Calculated properties

PBEsol predicts that In5Ga2P7 (R3m) has an elastic stiffness constant C13 of 39.43 GPa, an elastic stiffness constant C33 of 138.7 GPa, an elastic stiffness constant C44 of 31.34 GPa, a Poisson's ratio (Voigt–Reuss–Hill average) of 0.282, an empirically estimated Vickers hardness of 5.398 GPa and an isotropic aggregate V_P of 5.050 km s⁻¹.
HSE06 gives Ru2AlGa (P4/mmm) an elastic stiffness constant C13 of 167.2 GPa, an elastic stiffness constant C33 of 355.1 GPa, an elastic stiffness constant C44 of 130.8 GPa, a Poisson's ratio (Voigt–Reuss–Hill average) of 0.286, an isotropic aggregate V_P of 6.384 km s⁻¹ and a v_t (polycrystal) of 3.493 km s⁻¹.
PBEsol gives Rb₂CdBr₄ (I4/mmm) an elastic stiffness constant C13 of 11.29 GPa, an elastic stiffness constant C33 of 33.57 GPa, an elastic stiffness constant C44 of 3.94 GPa, a Poisson's ratio (Voigt–Reuss–Hill average) of 0.334, an isotropic aggregate V_P of 2.601 km s⁻¹ and a v_t (polycrystal) of 1.297 km s⁻¹.
PBEsol gives HfTiOS (R3m) an elastic stiffness constant C13 of 139.9 GPa, an elastic stiffness constant C33 of 297.5 GPa, an elastic stiffness constant C44 of 120.5 GPa, a ħω_p (directional average) of 4.542 eV, an ab-plane unscreened plasma frequency of 4.882 eV and a Drude plasma energy ħω_p along the c axis of 3.772 eV.
HISS gives ordered Sn₀.₅Si₀.₂₅Ge₀.₂₅O₂ (I4̄m2) an elastic stiffness constant C13 of 169.4 GPa, an elastic stiffness constant C33 of 475.8 GPa, an elastic stiffness constant C44 of 74.74 GPa, a Poisson's ratio (Voigt–Reuss–Hill average) of 0.333, an isotropic aggregate V_P of 7.834 km s⁻¹ and a v_t (polycrystal) of 3.923 km s⁻¹.
PBEsol gives Ba₂SrAg (P4/mmm) an elastic stiffness constant C13 of 10.06 GPa, an elastic stiffness constant C33 of 25.21 GPa, an elastic stiffness constant C44 of 9.85 GPa, a ħω_p (directional average) of 2.665 eV, an ab-plane unscreened plasma frequency of 2.901 eV and a Drude plasma energy ħω_p along the c axis of 2.116 eV.
PBEsol gives YSi₂NbO₈ (I4̄) an elastic stiffness constant C13 of 142.9 GPa, an elastic stiffness constant C33 of 296.5 GPa, an elastic stiffness constant C44 of 78.12 GPa, a Poisson's ratio (Voigt–Reuss–Hill average) of 0.309, an isotropic aggregate V_P of 8.320 km s⁻¹ and a v_t (polycrystal) of 4.371 km s⁻¹.
PBEsol gives ordered LiNbSe₁.₅S₀.₅ (P3m1) an elastic stiffness constant C13 of 38.76 GPa, an elastic stiffness constant C33 of 114.5 GPa, an elastic stiffness constant C44 of 47.94 GPa, a Poisson's ratio (Voigt–Reuss–Hill average) of 0.216, an isotropic aggregate V_P of 5.094 km s⁻¹ and a v_t (polycrystal) of 3.066 km s⁻¹.
HSE06 gives LaPd₂Sn (R3̄m) an elastic stiffness constant C13 of 56.27 GPa, an elastic stiffness constant C33 of 84.50 GPa, an elastic stiffness constant C44 of 28.57 GPa, a Poisson's ratio (Voigt–Reuss–Hill average) of 0.324, an isotropic aggregate V_P of 3.743 km s⁻¹ and a v_t (polycrystal) of 1.909 km s⁻¹.
PBEsol gives Mg2ZrCu (P4/mmm) an elastic stiffness constant C13 of 55.95 GPa, an elastic stiffness constant C33 of 105.2 GPa, an elastic stiffness constant C44 of 62.74 GPa, a ħω_p (directional average) of 5.466 eV, an ab-plane unscreened plasma frequency of 6.035 eV and a Drude plasma energy ħω_p along the c axis of 4.100 eV.
r2SCAN predicts that ordered In₀.₄Ga₀.₂Al₀.₄As (I4̄m2) has an elastic stiffness constant C13 of 50.58 GPa, an elastic stiffness constant C33 of 101.9 GPa, an elastic stiffness constant C44 of 48.76 GPa, a Poisson's ratio (Voigt–Reuss–Hill average) of 0.264, an empirically estimated Vickers hardness of 5.735 GPa and an isotropic aggregate V_P of 4.944 km s⁻¹.
HSE06 predicts that Zr₂CO (R3̄m) has an elastic stiffness constant C13 of 129.1 GPa, an elastic stiffness constant C33 of 338.1 GPa, an elastic stiffness constant C44 of 127.9 GPa, a Poisson's ratio (Voigt–Reuss–Hill average) of 0.260, an isotropic aggregate V_P of 7.325 km s⁻¹ and a v_t (polycrystal) of 4.172 km s⁻¹.
HSE06 predicts that ZrTiAu (I4mm) has an elastic stiffness constant C13 of 109.2 GPa, an elastic stiffness constant C33 of 194.0 GPa, an elastic stiffness constant C44 of 81.56 GPa, a Poisson's ratio (Voigt–Reuss–Hill average) of 0.301, an isotropic aggregate V_P of 4.738 km s⁻¹ and a v_t (polycrystal) of 2.526 km s⁻¹.
PBEsol predicts that TaPt (P4/nmm) has an elastic stiffness constant C13 of 190.9 GPa, an elastic stiffness constant C33 of 371.1 GPa, an elastic stiffness constant C44 of 135.0 GPa, a ħω_p (directional average) of 5.125 eV, an ab-plane unscreened plasma frequency of 5.584 eV and a Drude plasma energy ħω_p along the c axis of 4.054 eV.
PBEsol predicts that NbCu₂ (I4/mmm) has an elastic stiffness constant C13 of 149.8 GPa, an elastic stiffness constant C33 of 218.9 GPa, an elastic stiffness constant C44 of 111.9 GPa, a ħω_p (directional average) of 7.274 eV, an ab-plane unscreened plasma frequency of 7.785 eV and a Drude plasma energy ħω_p along the c axis of 6.128 eV.
PBEsol predicts that Rb₃SbTe₃ (R3m) has an elastic stiffness constant C13 of 8.84 GPa, an elastic stiffness constant C33 of 31.71 GPa, an elastic stiffness constant C44 of 6.42 GPa, a Poisson's ratio (Voigt–Reuss–Hill average) of 0.264, an isotropic aggregate V_P of 2.219 km s⁻¹ and a v_t (polycrystal) of 1.257 km s⁻¹.